| Crystal | Space group | Method | Ni 3d PDOS per atom integrated over occupied states | Band center ε_3d − EF of occupied Ni states [eV] | Am 6d PDOS per atom integrated over occupied states | Band center ε_6d − EF of occupied Am states [eV] | Am 5f PDOS per atom integrated over occupied states | Band center ε_5f − EF of occupied Am states [eV] |
|---|---|---|---|---|---|---|---|---|
| trigonal NiAmAtO6 | P312 | r2SCAN+U | 8.2 | -3.26 | 1.3 | -3.82 | 5.8 | -1.60 |